According to scalar-relativistic CCSD(T), an isolated pair of neutral Mo and Ir atoms (lowest electronic state found, classical scattering by the repulsive part of the potential, by centre-of-mass energy) (remark: not checked against measurements) has a σm at 100 eV of 4.81 Å², a σm at 300 eV of 3.29 Å², a σm at 1000 eV of 1.97 Å² and a σm at 3000 eV of 1.11 Å².

According to scalar-relativistic PBE0, an isolated system of one neutral oxygen atom and one neutral yttrium atom (lowest electronic state found, classical scattering by the repulsive part of the potential, by centre-of-mass energy) (remark: not checked against measurements) has a σm at 100 eV of 2.57 Å², a σm at 300 eV of 1.60 Å², a σm at 1000 eV of 0.779 Å² and a σm at 3000 eV of 0.346 Å².

According to scalar-relativistic PBE0, an isolated system of one neutral nickel atom and one neutral lutetium atom (lowest electronic state found, classical scattering by the repulsive part of the potential, by centre-of-mass energy) (remark: not checked against measurements) has a σm at 100 eV of 3.92 Å², a σm at 300 eV of 2.59 Å², a σm at 1000 eV of 1.53 Å² and a σm at 3000 eV of 0.858 Å².

According to scalar-relativistic LDA, an isolated system of one neutral helium atom and one neutral thallium atom (lowest electronic state found, classical scattering by the repulsive part of the potential, by centre-of-mass energy) (remark: not checked against measurements) has a σm at 100 eV of 1.90 Å², a σm at 300 eV of 0.980 Å², a σm at 1000 eV of 0.422 Å² and a σm at 3000 eV of 0.168 Å².

At the scalar-relativistic ωB97M-V level, an isolated pair of neutral Co and I atoms (lowest electronic state found, classical scattering by the repulsive part of the potential, by centre-of-mass energy) (remark: not checked against measurements) shows a σm at 100 eV of 4.40 Å², a σm at 300 eV of 2.79 Å², a σm at 1000 eV of 1.52 Å² and a σm at 3000 eV of 0.805 Å².

At the scalar-relativistic PBE0 level, an isolated pair of neutral S and Au atoms (lowest electronic state found, classical scattering by the repulsive part of the potential, by centre-of-mass energy) (remark: not checked against measurements) shows a σm at 100 eV of 4.07 Å², a σm at 300 eV of 2.60 Å², a σm at 1000 eV of 1.42 Å² and a σm at 3000 eV of 0.722 Å².

According to scalar-relativistic LDA, an isolated pair of neutral Ne and Nb atoms (lowest electronic state found, classical scattering by the repulsive part of the potential, by centre-of-mass energy) (remark: not checked against measurements) has a σm at 100 eV of 3.05 Å², a σm at 300 eV of 1.75 Å², a σm at 1000 eV of 0.896 Å² and a σm at 3000 eV of 0.411 Å².

At the scalar-relativistic ωB97M-V level, an isolated pair of neutral Be and Cu atoms (lowest electronic state found, classical scattering by the repulsive part of the potential, by centre-of-mass energy) (remark: not checked against measurements) shows a σm at 100 eV of 1.69 Å², a σm at 300 eV of 0.916 Å², a σm at 1000 eV of 0.385 Å² and a σm at 3000 eV of 0.153 Å².